{"formula": "NiAs-type IrSn", "case": "+1% biaxial strain in the (11-20) plane", "xc": "SOGGA", "lowest optical-branch frequency at the BZ center (negative for an imaginary mode) [cm^-1]": 107.0}
{"formula": "Cd3HgTe4", "sg": "R3m", "xc": "PET-MAD-S 1.6 (machine-learned potential)", "lowest optical-branch frequency at the BZ center (negative for an imaginary mode) [cm^-1]": 11.17}